rock-salt CaO (Fm-3m, No. 225) | r2SCAN, without spin-orbit coupling, at 300 K | electron density-of-states effective mass: 1.34 m_e | hole density-of-states effective mass: 3.45 m_e
Ba4Y2Cu7O15 (Cmmm) | r²SCAN | bulk elastic modulus: 122 GPa
Hf<sub>2</sub>ZrN<sub>4</sub> (C2/m, No. 12) | r²SCAN | volume: 13.3 Å3/atom
Ga<sub>26</sub>SbN<sub>27</sub> (Fm-3m, No. 225), (100) surface | r²SCAN | electron work function: 2.99 eV
Co<sub>2</sub>MnGe (Cmcm, No. 63) | r²SCAN | net magnetization: 1.27 Bohr magnetons per atom; vs expt.: Co2MnGe (Fm-3m): saturation moment per atom = 1.27 μB (magnetisation measurement)
Bi<sub>24</sub>AuSb<sub>7</sub>S<sub>48</sub> (P1, No. 1) | HSE | calculated electronic band gap: 1.21 eV
CuMgP2O7 (P-1), (011) surface | r2SCAN+U+rVV10 | surface energy: 0.83 J/m^2
BeGeN<sub>2</sub> (Pna2<sub>1</sub>, No. 33) | r2SCAN, harmonic | r2SCAN wavenumber of the lowest Γ-point optical phonon (negative when imaginary): 183 cm⁻¹ | maximum Γ-point phonon frequency ω<sub>max</sub> (r²SCAN, no non-analytic term correction): 824 cm⁻¹ | DFT (r2SCAN) frequency of the lowest-lying period-doubling lattice mode (imaginary taken as negative): 139 cm⁻¹ | most negative vibrational frequency with the r2SCAN meta-GGA (0 if all frequencies are real): 0 cm⁻¹ | highest frequency in the r²SCAN phonon dispersion: 933 cm⁻¹ | avg. phonon freq. (DFT, r2SCAN): 545 cm⁻¹
AgAlSiSe4 (I-4) | r2SCAN+rVV10 | ΔE<sub>f</sub>: -0.62 eV atom⁻¹
NaLiZnP<sub>2</sub>O<sub>7</sub> (P2<sub>1</sub>/c, No. 14) | r²SCAN | equilibrium crystal shape (ECS) elongation: 1.57 | equilibrium morphology flatness: 1.11 | fraction of the Wulff shape covered by the predominant {hkl} family: 42 % | Wulff-averaged surface energy: 0.585 J/m^2 | 5 nm particle formation energy: -2.305 eV atom⁻¹ | sphericity of the equilibrium crystal shape: 0.86
Hf<sub>2</sub>Ag (I4/mmm, No. 139), (107) surface | r²SCAN | electron work function: 3.88 eV
V<sub>5</sub>Ge (P-3c1, No. 165) | r²SCAN | bulk elastic modulus: 194 GPa
Li5Fe3Ti2O10 (P-1) | r2SCAN+U | largest atomic magnetic moment: 3.98 μ_B | saturation magnetization: 0.00 T | E(lowest non-FM order) − E(FM): -1 meV per magnetic atom
CdIn<sub>4</sub>Sb<sub>4</sub>Se (R3m, No. 160) | r2SCAN+rVV10 | volume: 33.6 Å3/atom
Ca8PbZn7O16 (Cm), (001) surface | r²SCAN | surface energy: 0.82 J/m^2
NiPt<sub>5</sub> (Cmmm, No. 65) | r²SCAN | volume: 14.7 Å3/atom